When InAlN2 (P3m1) (+2% uniaxial strain along [0001], other dimensions held) is calculated with DFT-PBE, the average distance from each atom to its closest neighbor is 1.982 Å, the minimum first-shell distance around In is 2.129 Å and the maximum first-shell In–neighbour separation r_max is 2.234 Å. We ran rev-vdW-DF2 on LiCl (I4/mmm) (remark: doubtful) and found that its average distance from each atom to its closest neighbor is 2.474 Å, its cell parameter along the c axis is 13.12 Å and its ⟨d_NN⟩ (Li site, 2-fold coordination) is 2.483 Å. We ran DFT-r2SCAN on ScGa3O6 (Cm) (+3% biaxial strain in the (001) plane, other dimensions held) and found that its average distance from each atom to its closest neighbor is 1.897 Å, its minimum first-shell distance around O is 1.827 Å and its maximum first-shell O–neighbour separation r_max is 2.088 Å. We ran DFT-PBEsol on TaC (P-62m) (on the lattice of TaN) and found that its average distance from each atom to its closest neighbor is 2.116 Å and its ⟨d_NN⟩ (C site, 5-fold coordination) is 2.130 Å.